a-InGaZnO4 obtained at a quenching rate of 270 K ps⁻¹, Zn atom (bonded to 5 O; 2.50 Å from the defect) at interstitial H (charge -1; as H on metal; nearest metals In at 1.8 Å, Zn at 2.0 Å, Zn at 2.5 Å, Ga at 3.2 Å and Zn at 3.2 Å) / HSE06 on r2SCAN geometries (remark: such values missed their lab check; a learned potential made the glass; usually not the lowest form at this charge; includes a lasting rearrangement of the glass) / electric quadrupole interaction constant C_Q(⁶⁷Zn) 23.2 MHz